Calculated properties

- cubic H8N2ClF [F-43m]: MS2 (remark: doubtful: the cell and its end members may not have kept one structure) energy of mixing from H4NF and H4NCl in the P-43m structure 41.84 meV/atom